Calculated properties

Cu in Fm-3m, solute Ge on the (100) surface, unreconstructed, with the step along [011], on the vicinal (9 -1 1) surface with terraces 11.4 Å wide, one Ge per 7.6 Å of step / PBEsol (remark: the same calculation in r2SCAN+rVV10 missed its lab check) / step-edge binding energy E<sub>b</sub> (most favourable terrace site to most favourable step site, positive for attraction to the step): 0.17 eV / change in step formation energy per unit length when Ge moves from a terrace site to a step site: -23 meV/Å / log₁₀(θ<sub>step</sub>/θ<sub>terrace</sub>) for the most favorable step and terrace sites in the dilute Boltzmann limit at 25 °C: 2.9 / log₁₀(θ<sub>step</sub>/θ<sub>terrace</sub>) for the most favorable step and terrace sites in the dilute Boltzmann limit at 200 °C: 1.8 / log₁₀(θ<sub>step</sub>/θ<sub>terrace</sub>) for the most favorable step and terrace sites in the dilute Boltzmann limit at 400 °C: 1.3